Computed values

Task: estimate the r²SCAN result for TiMn₂AlC₂ in No. 194.
Answer: C12 85.8 GPa

Task: estimate the r2SCAN+rVV10 result for the 197Au nuclear gamma resonance (NGR) spectrum of La₆AuTe₅ in No. 12.
Answer: nuclear quadrupole splitting of Au -0.83 mm/s, EFG Vzz (Au) -7.86 ×10²¹ V/m² and Au-site field-gradient asymmetry parameter 0.07

Task: estimate the r²SCAN result for Ba₂MnThSe₅ in No. 36.
Answer: smallest spin wave velocity 0.18 km/s

Q: What does r²SCAN give for Sc₂FeIr₅B₂ in No. 127?
A: The EFG Vzz (B) is 0.27 ×10²¹ V/m² and the B-site field-gradient asymmetry parameter is 0.23.